Computed values

polar orthorhombic (Pca21) HfO2 with Ba on 3.12% of the cation sites and compensating vacancies on 1.56% of the O sites, uniform switching through the tetragonal structure, (111) film, ε_biax = -1%, one quasirandom Hf31BaO63 cell
functional: HSE06 on r2SCAN+rVV10 geometries
calculated energy gap (at the transition state): 5.43 eV

cubic zinc sulfide (ZnS) (space group F-43m), glide on (111) with slip vector 1/2[1-10], shuffle-set slip, εzz = −3% (z along the slip-plane normal), with the work term for the corresponding constant stress
functional: r²SCAN
remark: not checked against measurements
γus (normal and lateral relaxation): 802 mJ/m²
fractional slip displacement at the energy maximum, with lateral as well as normal relaxation: 0.5

aqueous In-P scission with HF as the etching species (InCl2(H2O)-PH2 cluster for InP), 3 additional explicit water molecules, 1 M etchant, pathway in which the metal first binds the incoming group
functional: PBE0-D3(BJ)/SMD//B3LYP-D4
remark: this method missed its lab check; includes the metal's uptake of water; the metal may hold too few waters
free energy of the pre-reaction complex with respect to the isolated reactants at 25 °C: 5.8 kJ/mol
first transition-state free energy with respect to infinitely separated reactants (indium–fluorine bond formation and hydrogen transfer, 25 °C): 30.4 kJ/mol
G(first intermediate) − G(separated reactants) at 25 °C (intermediate with the bond intact and a new non-water group on the metal): 10.2 kJ/mol
Gibbs free energy of the second transition state (H transfer) relative to the separated reactants at 25 °C: 53.4 kJ/mol
Gibbs energy of the 2nd intermediate with respect to the infinitely separated reactants at 25 °C (bond retained, new group other than water coordinated to the metal): 14.3 kJ/mol
ΔG‡ for In-P bond cleavage via TS3 measured from the separated reactants at 25 °C: 32.0 kJ/mol

reaction HBr* + O* → OH* + Br* on Si-terminated hexagonal MoSi2(10-11)
functional: harmonic transition-state theory on RPBE//rev-vdW-DF2
remark: the surface itself rearranges
log10 kb (s⁻¹ per site, unit coverages) at 300 °C: 4.1

amorphous Si4O5N2, one Ne atom, at one cell's lowest site, centred 3.2 Å from the nearest atom of the undisturbed glass, closest contact Ne to O 3.20 Å, at rest
functional: r2SCAN+rVV10
remark: a learned potential made the glass
harmonic wavenumber ν̃ of the highest-frequency guest mode in a rigid glass matrix: 60 cm^-1
2nd highest harmonic vibrational wavenumber of the guest in the rigid glass: 40 cm^-1
3rd highest harmonic frequency from the guest-only partial Hessian: 30 cm^-1

gas-phase reaction LaCp2(NCO) → LaCp2 + NCO
functional: PBE0-D3(BJ)
remark: not checked against measurements
bond dissociation enthalpy at 298 K: 501.3 kJ/mol
ΔS_rxn at 298 K and 1 bar: 132 J/(mol K)

low quartz (silica), Ir_Si defect, charge +2, spin 1/2, about C2 symmetry, nucleus: Ir with 4 O at 1.77 to 1.80 Å, part of the defect and with the most spin
functional: PBEsol on HSE06 geometries
remark: transition-metal guests' couplings missed their lab check; the orbital term is left out, and may be large; the isotropic part lacks core polarization
axial ¹⁹³Ir hyperfine coupling b (A∥ = a + 2b): -16.0 MHz

the reactant complex of the gas-phase abstraction Ta(CH3)3Cl2 + H → Ta(CH3)3Cl + HCl, doublet
functional: ωB97X-D3(BJ)
scissile Ta–Cl bond distance: 2.46 Å
Ta-Cl Mayer bond order (bond broken by the reaction): 0.76
H–Cl distance (bond formed in the reaction): 1.82 Å
Mayer bond order of the new H–Cl bond made by the reaction: 0.29

a (110) superlattice of rutile TiO2 and SnO2, 1 and 3 cation planes in turn, stress-free, space group Pm, the ideal rutile cell's axes a ≤ b
functional: LDA
remark: the same calculation in PBEsol on the r2SCAN+rVV10 structure missed its lab check
electronic dielectric constant along a: 4.70
high-frequency dielectric constant along b: 4.70
optical permittivity ε∞ along c: 5.38

benzene adsorbed on bare Mo(110), coverage 0.89 per nm², intact
functional: vdW-DF2
shortest bond from adsorbate C to surface Mo: 2.35 Å

removal of SH from gaseous Si(SH)4 to leave Si(SH)3
functional: PBE0-D3(BJ)//ωB97X-D3(BJ)
remark: not checked against measurements
bond dissociation energy (BDE) at 0 K: 3.60 eV

La-Ta co-doped Pbcn Hf0.5Zr0.5O2 (3.12 cat.% La, 3.12 cat.% Ta), σ = 0, single SQS configuration, Hf15Zr15LaTaO64
functional: r2SCAN+rVV10
unit-cell volume per cation site: 36.76 Å³